Task: estimate the DFT (PBE) result for TiAl (Amm2) (remark: doubtful: the cell and its end members may not have kept one structure).
Answer: enthalpy of mixing ΔH_mix with respect to pure P63/mmc titanium and P63/mmc aluminum -282.9 meV/atom